Simulation summary

- LaAuGa (C2/m): r2SCAN meta-GGA plasma frequency 3.50 eV, rms Fermi velocity 4.52 ×10⁵ m/s, resistivity times mean free path 20.4 ×10⁻¹⁶ Ω m², lowest plasma frequency 2.97 eV, highest plasma frequency 3.82 eV, resistivity times mean free path along best axis 17.1 ×10⁻¹⁶ Ω m²
- LaRh4Se8 (R-3m): r2SCAN meta-GGA plasma frequency 1.32 eV, rms Fermi velocity 1.45 ×10⁵ m/s, resistivity times mean free path 44.6 ×10⁻¹⁶ Ω m², lowest plasma frequency 1.01 eV, highest plasma frequency 1.44 eV, resistivity times mean free path along best axis 38.1 ×10⁻¹⁶ Ω m²
- Ru2Sc2C3 (#12): r2SCAN meta-GGA plasma frequency 3.54 eV, rms Fermi velocity 3.69 ×10⁵ m/s, resistivity times mean free path 16.1 ×10⁻¹⁶ Ω m², lowest plasma frequency 2.75 eV, highest plasma frequency 3.89 eV, resistivity times mean free path along best axis 13.0 ×10⁻¹⁶ Ω m²
- PtRh5Zr6 (#71): r2SCAN meta-GGA plasma frequency 4.50 eV, rms Fermi velocity 4.26 ×10⁵ m/s, resistivity times mean free path 11.0 ×10⁻¹⁶ Ω m², lowest plasma frequency 3.88 eV, highest plasma frequency 5.52 eV, resistivity times mean free path along best axis 7.36 ×10⁻¹⁶ Ω m²
- GaAgMg2 (#123): r2SCAN meta-GGA plasma frequency 8.21 eV, rms Fermi velocity 12.8 ×10⁵ m/s, resistivity times mean free path 9.79 ×10⁻¹⁶ Ω m², lowest plasma frequency 7.45 eV, highest plasma frequency 8.57 eV, resistivity times mean free path along best axis 9.27 ×10⁻¹⁶ Ω m²
- ZnNiCoY2 (#44): r2SCAN meta-GGA plasma frequency 2.94 eV, rms Fermi velocity 3.30 ×10⁵ m/s, resistivity times mean free path 20.9 ×10⁻¹⁶ Ω m², lowest plasma frequency 2.37 eV, highest plasma frequency 3.81 eV, resistivity times mean free path along best axis 14.0 ×10⁻¹⁶ Ω m²
- Pd9ZrY2 (#123): r2SCAN meta-GGA plasma frequency 4.11 eV, rms Fermi velocity 6.72 ×10⁵ m/s, resistivity times mean free path 20.9 ×10⁻¹⁶ Ω m², lowest plasma frequency 4.06 eV, highest plasma frequency 4.21 eV, resistivity times mean free path along best axis 20.3 ×10⁻¹⁶ Ω m²
- Ti2PdN (R3m): r2SCAN meta-GGA plasma frequency 3.31 eV, rms Fermi velocity 2.64 ×10⁵ m/s, resistivity times mean free path 13.0 ×10⁻¹⁶ Ω m², lowest plasma frequency 2.08 eV, highest plasma frequency 3.78 eV, resistivity times mean free path along best axis 10.2 ×10⁻¹⁶ Ω m²